Task: estimate the hybrid DFT (HSE06) result for the (100) surface of CuInSiTe4 (I-4) (ending in half a plane of Te over half a plane of Te and CuInSi, from the bulk band edges).
Answer: VBM depth below vacuum 5.77 eV

Task: estimate the r2SCAN+rVV10 result for the (001) surface of K3BP2 (C2/c) (ending in K over P, from the bulk band edges).
Answer: VBM depth below vacuum 2.43 eV

Q: What does r2SCAN+U+rVV10 give for the (001) surface plane of cobalt tungsten chloride (CoW2Cl10) (No. 9) (5 Cl termination above CoW2, from the bulk band edges)?
A: The VBM depth below vacuum is 6.71 eV.

Q: What does hybrid DFT (HSE06) give for the (11-1) surface of Au2Sb3Xe2F19 (P-1) (ending in F over F and F, from the bulk band edges)?
A: The VBM depth below vacuum is 8.70 eV.

Task: estimate the hybrid DFT (HSE06) result for the (101) surface of MgSi2B12 (Pnma) (ending in B over SiB3, Mg, 2 B, 2 B, B, SiB3, Mg, 3 B, Si, B, 2 B, 2 B, 3 B and Si, from the bulk band edges).
Answer: VBM depth below vacuum 5.32 eV

Task: estimate the DFT (r2SCAN) result for the (13-3) surface of Cu2SiSe3 (Cc) (ending in Cu2SiSe3 over Cu2SiSe3, from the bulk band edges).
Answer: VBM depth below vacuum 5.21 eV

Q: What does hybrid DFT (HSE06) give for the (10-11) surface plane of magnesium chromium fluoride (MgCrF6) (No. 148) (a half layer of Mg termination above F, from the bulk band edges)?
A: The VBM depth below vacuum is 10.72 eV.

Task: estimate the hybrid DFT (HSE06) result for NaCN phase III(101) (CN termination above Na, from the bulk band edges).
Answer: VBM depth below vacuum 7.81 eV